At the MACE-MPA-0 (machine-learned potential) level, a neutral sodium vacancy defect (site 1 of 4) in sodium orthotitanate (Na₄TiO₄) (P1̄) (supercell size: 36 atoms, reference: pure elements) shows a formation enthalpy of 2.56 eV.
According to SevenNet-0 (machine-learned potential), a neutral copper vacancy defect in Zr₂CuS₄ (I4₁/amd) (supercell size: 28 atoms, reference: pure elements) has a formation enthalpy of -0.25 eV.
According to TM, a neutral interstitial oxygen atom in La₃YSb₄ (Cmmm) (supercell size: 32 atoms, reference: pure elements) (remark: doubtful: it includes the strain energy of another functional's geometry) has a formation enthalpy of -2.81 eV.
According to HSE06, a neutral Te vacancy in Pb7SSe4Te2 (C2/m) (42-atom cell, from the pure elements) (remark: doubtful: it includes the strain energy of another functional's geometry) has a formation enthalpy of 2.17 eV.
At the HSE06 level, a neutral strontium vacancy defect in Sr₂ScRuO₆ (R3̄) (supercell size: 30 atoms, reference: pure elements) (remark: not the ground state; doubtful: it includes the strain energy of another functional's geometry) shows a formation enthalpy of 9.52 eV.
At the MACE-MPA-0 (machine-learned potential) level, neutral titanium on the zirconium site in ordered Zr₀.₂Ti₀.₈Fe (P4/mmm) (supercell size: 40 atoms, reference: pure elements) shows a formation enthalpy of -0.33 eV.
According to vdW-DF-cx, neutral zinc on the platinum site (4-fold site) in Ba₂Pt₃PdZn₄ (P4̄m2) (supercell size: 30 atoms, reference: pure elements) (remark: doubtful: it includes the strain energy of another functional's geometry) has a formation enthalpy of 1.05 eV.
According to HSE06, a neutral aluminum vacancy defect (14-fold site) in Pd₄CuAl₃ (P4/mmm) (supercell size: 32 atoms, reference: pure elements) (remark: doubtful: it includes the strain energy of another functional's geometry) has a formation enthalpy of 2.24 eV.
According to r2SCAN+rVV10, a neutral palladium vacancy defect in LaPdNiSb₂ (P4/nmm) (supercell size: 30 atoms, reference: pure elements) has a formation enthalpy of 1.12 eV.
At the MS1 level, a neutral fluorine self-interstitial in NaCaYF₆ (P3) (supercell size: 27 atoms, reference: pure elements) (remark: doubtful: it includes the strain energy of another functional's geometry) shows a formation enthalpy of 0.90 eV.
According to r²SCAN, a neutral scandium self-interstitial in Sc₅Pd₂As (Fmmm) (supercell size: 32 atoms, reference: pure elements) has a formation enthalpy of 3.07 eV.
At the r2SCAN+SOC level, a neutral platinum vacancy defect in MgScRhPt (F4̄3m) (supercell size: 32 atoms, reference: pure elements) shows a formation enthalpy of 2.66 eV.
According to r2SCAN+D3(BJ)-ATM, a neutral Ga-on-Al antisite (next to 2 As and 2 P) in Ga2Al2P3As (Pm) (32-atom cell, from the pure elements) has a formation enthalpy of 0.37 eV.
At the PET-OMat-S+D3(BJ) (machine-learned potential) level, neutral aluminum on the indium site in ordered In₀.₂₅Al₀.₇₅N (Amm2) (supercell size: 32 atoms, reference: pure elements) shows a formation enthalpy of -3.55 eV.
According to r2SCAN+rVV10, a neutral Au vacancy (site 3 of 3) in PtAu3 (Pmm2) (32-atom cell, Pt-rich) has a formation enthalpy of 0.94 eV.
According to PET-OMat-S (machine-learned potential), a neutral Al vacancy (site 1 of 3) in SrY2Al9 (R-3m) (48-atom cell, from the pure elements) has a formation enthalpy of 1.31 eV.
At the SevenNet-l3i5 (machine-learned potential) level, a neutral C vacancy (site 1 of 3) in Ta3Nb2C5 (Immm) (50-atom cell, from the pure elements) shows a formation enthalpy of 0.35 eV.
At the TM level, a neutral palladium vacancy defect (next to 8 Pd and 4 Ti) in ScTiPd₆ (P4/mmm) (supercell size: 32 atoms, reference: pure elements) (remark: doubtful: it includes the strain energy of another functional's geometry) shows a formation enthalpy of 2.39 eV.
At the r²SCAN level, a neutral nitrogen vacancy defect (next to 4 In) in In₃AlN₂P₂ (Amm2) (supercell size: 32 atoms, reference: pure elements) shows a formation enthalpy of 0.94 eV.
According to PBEsol, neutral germanium on the carbon site in Lu₅Ge₃C (P6₃/mcm) (supercell size: 36 atoms, reference: pure elements) has a formation enthalpy of 0.16 eV.
According to r²SCAN, a neutral Ba-on-Sr antisite in BaSrTe2 (R3m) (28-atom cell, from the pure elements) has a formation enthalpy of -0.07 eV.
According to HSE06, neutral gold on the niobium site (site 2 of 3) in Nb₇Au (P4/mmm) (Au-rich limit, 32-atom supercell) (remark: doubtful: it includes the strain energy of another functional's geometry) has a formation enthalpy of 0.52 eV.
At the SCAN level, a neutral cadmium vacancy defect (site 3 of 3) in CsLiCd₃O₄ (Cm) (supercell size: 27 atoms, reference: pure elements) (remark: doubtful: it includes the strain energy of another functional's geometry) shows a formation enthalpy of 4.36 eV.
According to r²SCAN, a neutral interstitial lithium atom in CdZnIn₄O₈ (C2/m) (supercell size: 28 atoms, reference: pure elements) has a formation enthalpy of -0.84 eV.